{"compound": "decomposition of surface-bound NH3 to surface-bound NH2 and H on Mo(110) with 8.0 coadsorbed O atoms per nm²", "system": "simulation cell of 1.12 nm² in the surface plane", "method": "rev-vdW-DF2", "remark": "this method missed its lab check on clean surfaces' barriers", "activation barrier relative to the adsorbed reactant [eV]": 0.97, "reverse E_a relative to isolated adsorbed products [eV]": 1.29, "transition-state energy relative to that on the clean surface, both referenced to the gas phase [eV]": 0.16}
{"compound": "the reaction HCN* → CH* + N* on Ru(10-15)", "method": "RPBE//rev-vdW-DF2", "activation barrier relative to the adsorbed reactant [eV]": 0.85, "E_TS − E(gas-phase reactant) [eV]": -0.91}